First-principles data

Q: What does DFT-HSE06 give for the S–Al complex (SO–AlSi) in α-quartz SiO$_{2}$ (charge 0, spin 1/2, about C1 symmetry, nucleus: S with 1 Si at 2.12 Å and 1 Al at 2.33 Å, part of the defect and with the most spin)?
A: The quadrupole coupling constant (QCC) eQV_zz/h for sulfur-33 is -38.7 MHz, the quadrupole asymmetry parameter is 0.66, the site spin magnetisation (Voronoi-cell integration) is 0.841 electrons, the PAW-sphere s spin population of the atom is 0.017 electrons, the p-orbital spin population in the atom's PAW sphere is 0.511 electrons and the d-orbital spin population in the atom's PAW sphere is 0.001 electrons.

Q: What does DFT-HSE06 give for the Ti–S complex (TiSi–SC) in 4H-SiC (P6$_{3}$mc, hexagonal) (4H polytype, charge 0, spin 1, on the quasi-cubic site of C and the quasi-cubic site of Si, about C3v symmetry, nucleus: S with 3 Si at 2.16 to 2.17 Å and 1 Ti at 2.31 Å, part of the defect, 2.31 Å from the atom with the most spin)?
A: The quadrupole coupling constant (QCC) eQV_zz/h for sulfur-33 is 10.0 MHz, the quadrupole asymmetry parameter is 0.00, the site spin magnetisation (Voronoi-cell integration) is 0.113 electrons, the PAW-sphere s spin population of the atom is -0.005 electrons, the p-orbital spin population in the atom's PAW sphere is -0.022 electrons and the d-orbital spin population in the atom's PAW sphere is 0.044 electrons.

Q: What does DD-PBE0 on HSE06 geometries give for the S–F complex (SO–FO) in baddeleyite-type HfO$_{2}$ (charge 0, spin 1/2, on the O site with 3 Hf at a mean 2.08 Å and the O site with 3 Hf at a mean 2.08 Å, about C1 symmetry, nucleus: S with 4 Hf at 2.40 to 3.03 Å, 1 F at 2.63 Å and 2 O at 2.73 to 2.75 Å, part of the defect, 2.4 Å from the atom with the most spin) (remark: this charge is never the stable one)?
A: The quadrupole coupling constant (QCC) eQV_zz/h for sulfur-33 is -7.06 MHz and the site spin magnetisation (Voronoi-cell integration) is 0.018 electrons.

Task: estimate the DD-PBE0 on HSE06 geometries result for the Te–S complex (TeSi–SSi) in Si-I (charge +1, spin 1/2, about Cs symmetry, nucleus: S with 3 Si at 2.29 to 2.31 Å, part of the defect, 2.31 Å from the atom with the most spin) (remark: probably depends on the cell's size; sensitive to the k-mesh).
Answer: quadrupole coupling constant (QCC) eQV_zz/h for sulfur-33 29.8 MHz and site spin magnetisation (Voronoi-cell integration) 0.029 electrons

Task: estimate the r2SCAN on HSE06 geometries result for the S–Ga complex (SAs–GaAs) in zincblende GaAs (F-43m, cubic) (charge 0, spin 1/2, about C1 symmetry, nucleus: S with 4 Ga at 2.43 to 2.52 Å, part of the defect, 4.06 Å from the atom with the most spin) (remark: sensitive to the k-mesh).
Answer: quadrupole coupling constant (QCC) eQV_zz/h for sulfur-33 4.65 MHz and site spin magnetisation (Voronoi-cell integration) 0.000 electrons

Task: estimate the DD-PBE0 on HSE06 geometries result for the vacancy–S complex (VN–SN) in wurtzite AlN (charge +1, spin 1/2, about C1 symmetry, nucleus: S with 4 Al at 2.21 to 2.27 Å, part of the defect, 2.27 Å from the atom with the most spin).
Answer: quadrupole coupling constant (QCC) eQV_zz/h for sulfur-33 -3.61 MHz and site spin magnetisation (Voronoi-cell integration) 0.006 electrons